Simulation summary

otherwise clean Si(001)-2×1 with one Ge atom occupying the closest equivalent top site that is not bonded to the site, reaction GeH3* → GeH2* + H* (decomposition of an adsorbed fragment; the group's H moves to a surface Si atom that is three or more bonds from its site, and its Ge atom bonds to a surface Ge atom that is two bonds from its site) at the two atoms of one dimer (Si-GeH3 and Si-H), 2.36 nm² surface cell
functional: transition-state theory on RPBE//r²SCAN+rVV10
remark: r2SCAN+rVV10 missed its lab check on barriers; a bare dimer is flat rather than buckled in some state; a lower path may exist; a spin crossing wasn't calculated; a structure isn't fully relaxed
log10 of k in 1/s for the activated step at a temperature of 400 °C: 6.7
log10 of k in 1/s for the activated step at a temperature of 600 °C: 8.1
log10 of k in 1/s for the activated step at a temperature of 800 °C: 9.0
log10 of k in 1/s for the activated step at a temperature of 1000 °C: 9.6

Cl-terminated Si(111) with one Cl per top-layer Si atom, etch step (*Si)SiCl3 + *Si-Cl → *Si-*Si + SiCl4(g), where the two that stay were already bonded before the step (SiCl4 leaving, with a neighbour's Cl; once the site has reacted with 2 HCl), 1.15 nm² surface cell
functional: transition-state theory on rev-vdW-DF2//r²SCAN+rVV10
remark: r2SCAN+rVV10 missed its lab check on barriers; includes the strain of a crowded layer
log10 of the rate constant of the barrier-crossing step at 25 °C, with k in s⁻¹: 9.2
log10 of the rate constant of the barrier-crossing step at 250 °C, with k in s⁻¹: 11.2
log10 of the rate constant of the barrier-crossing step at 600 °C, with k in s⁻¹: 12.2

(101) surface of α-cristobalite SiO2 with a surface NH2 density of 4.9 nm⁻², reaction N-H* + AlCl3 → N-AlCl2* + HCl (first ligand exchange), 1.63 nm² surface cell
functional: transition-state theory on ωB97M-V//r²SCAN+rVV10 with a CCSD(T) cluster correction
remark: r2SCAN+rVV10 missed its lab check on barriers; a higher saddle may lie on the way; the products lie above the transition state; the surface is metastable, as it has a lower form
log10 of the surface reaction rate constant in s⁻¹, starting from the adsorbed state, at 100 °C: -4.0
log10 of the surface reaction rate constant in s⁻¹, starting from the adsorbed state, at 200 °C: -0.7
log10 of the surface reaction rate constant in s⁻¹, starting from the adsorbed state, at 300 °C: 1.5
log10 of the surface reaction rate constant in s⁻¹, starting from the adsorbed state, at 400 °C: 3.0

W(110) with a terrace F density of 8.0 per nm², etch step *WOF2 + *F → WOF3(g) (the W is an adatom, and takes F from the terrace), 1.13 nm² surface cell
functional: transition-state theory on RPBE//r²SCAN+rVV10
remark: not checked against measurements; a higher saddle may lie on the way; the products lie above the transition state; the saddle may be that of another motion
log10 of the rate constant of the barrier-crossing step at 25 °C, with k in s⁻¹: 7.7
log10 of the rate constant of the barrier-crossing step at 250 °C, with k in s⁻¹: 10.2
log10 of the rate constant of the barrier-crossing step at 600 °C, with k in s⁻¹: 11.6